formula	space group	method	remark	energy of mixing from LuS and LuSe in the Fm-3m structure [meV/atom]
Lu4Se3S	Pm-3m	DFT-LDA	doubtful: it includes the strain energy of another functional's geometry	21.01